Computed values

HISS+SOC gives a sheet of SnWMoS6 in Cm (1 layer) an electron band mass of 0.77 m_0. DFT-r2SCAN gives CaSrBa2Se3S in P1 an electron band mass of 0.42 m_0. DFT-PBEsol gives BeRbCl3 in Cmc2_1 an electron band mass of 0.44 m_0. MGGAC gives RbSeS2 in P1 an electron band mass of 0.84 m_0. HSE06+D3(BJ) gives CdPbBr2I2 in C2/m an electron band mass of 0.37 m_0. DFT-r2SCAN gives AgCsS3 in C2/c an electron band mass of 0.52 m_0. DFT-PBEsol gives CoI3 in R-3 an electron band mass of 1.94 m_0. DFT-HSE06 gives a two-dimensional structure of SiC in R3m (thickness of 3 layers) an electron band mass of 0.41 m_0. TM predicts that PdMgO3 in R-3 has an electron band mass of 1.77 m_0. DFT-r2SCAN predicts that Sn2Zn3SiO9 in C2 has an electron band mass of 0.34 m_0. rev-vdW-DF2 predicts that a two-dimensional structure of CuP2BiSe6 in R-3 (thickness of 2 layers) has an electron band mass of 0.13 m_0. WC gives rhombohedral Zn2GeO4 an electron band mass of 0.27 m_0.